orthorhombic Ca2MgS2Te in Immm, no. 71; r²SCAN+D3(BJ); cell volume per atom: 23.7 Å³ per atom
monoclinic CaSSe3Sr5Te2 in Cm, no. 8; SG4; cell volume per atom: 30.7 Å³ per atom